Simulation summary

formula & space group & case & functional & remark & result \\
\hline
SrCa2Al(110) & #123 & 10.7 Å film & LDA & - & computed E_g 0.00 eV \\
IrNi5(10-10) & #189 & 11.3 Å film & GGA-PBEsol & - & specific surface energy 2.51 J/m² \\
Ba2CaUO6(010) & #14 & 6.1 Å film & GGA-PBEsol & - & E_vac − E_CBM 3.16 eV \\
InGaSeTe & P63mc & - & PET-MAD-S 1.6+D3(BJ) (machine-learned potential) & - & cell volume per atom 29.8 Å³/atom \\
Sr2CaMg3 & #123 & - & r2SCAN+rVV10 & - & cell volume per atom 34.7 Å³/atom \\
Cs2SnBr4I2(100) & #139 & 11.9 Å film & r2SCAN+rVV10 & - & E_vac − E_CBM 5.23 eV \\
Pt2Ag3(101) & #139 & 8.3 Å film & r2SCAN+SOC & - & electron work function 4.66 eV \\
Al6PAs3Sb2 & #156 & point defect V_Sb⁰ (site 1 of 2), 48-atom cell, from the pure elements & HSE06 & doubtful: it includes the strain energy of another functional's geometry & defect formation enthalpy ΔH_f 3.17 eV \\
Ca2NiCuSn4(010) & #38 & 4.4 Å film & BEEF-vdW & doubtful: it includes the strain energy of another functional's geometry & specific surface energy 0.62 J/m² \\
CdZn2Te3 & Cc & Tl substituting for Cd, 1 in 6 & LDA & doubtful & total spin magnetic moment of the cell 0.001 Bohr magnetons; highest spin moment of any atom 0.000 Bohr magnetons \\
Li2CuAsS4 & #121 & point defect Sb_S, 1 in 20 & GGA-PBEsol & - & total spin magnetic moment of the cell 1 Bohr magnetons; highest spin moment of any atom 0.269 Bohr magnetons \\
SrCo2Sb2 & I4/mmm & (101) surface, 12.0 Å film & MACE-MPA-0 (machine-learned potential) & - & specific surface energy 0.80 J/m² \\
Mg2In9Sn & #123 & point defect V_In⁰ (site 2 of 4), 24-atom cell & HSE06 & - & electronic DOS in a window of about ±0.4 eV centered on the Fermi energy 0.394 states/eV per atom \\
MgLa2Pt3Zn4 & #21 & point defect Hg_Zn (site 1 of 3), 1 in 12 & r2SCAN+SOC & - & electronic DOS in a window of about ±0.4 eV centered on the Fermi energy 0.495 states/eV per atom \\
YGa3 & C2/m & - & r²SCAN & - & cell length a 10.81 angstrom; unit-cell edge length b 6.241 angstrom; c-axis length 7.697 angstrom \\
CuNb2Se6 & - & point defect Sb_Se (site 2 of 3) in a sheet, 1 in 18 & r²SCAN & - & electronic DOS in a window of about ±0.4 eV centered on the Fermi energy 0.379 states/eV per atom \\